| compound | case | method | remark | initial-state O 1s core-level binding energy shift relative to the O average in the defect-free film [eV] | O 1s binding energy shift without final-state effects, relative to the same atom in the absence of the defect [eV] |
|---|---|---|---|---|---|
| amorphous In-Ga-Zn oxide (In:Ga:Zn = 3:1:1) | O atom (bonded to 1 In and 3 Zn; 2.17 Å from the defect) at interstitial H (charge -1; as a hydroxyl; nearest metals Zn at 2.4 Å, Zn at 2.7 Å, In at 2.7 Å, In at 2.9 Å and In at 2.9 Å) | r²SCAN | not checked against measurements; a learned potential made the glass; metals trap two of the electrons, and in HSE06 such forms are almost never as stable as charge +1; includes a lasting rearrangement of the glass; without the cell's charged background, about 0.2 eV higher per unit of positive charge; with the core hole its sign may differ | 0.33 | -0.22 |